At the rev-vdW-DF2//r2SCAN+rVV10 level, tetrakis(tert-butoxo)hafnium adsorbed on a full inhibitor layer of bis(dimethylamino)dimethylsilane (bound by SiMe2(NMe2)2 → SiC6H17N2* + ½ H2; 1.9 per nm²), less one molecule per cell, on bare Ru(0001) surface (surface cell area 1.57 nm²) (remark: not checked against measurements) shows an E_ads of the molecule (negative = bound) of -1.20 eV.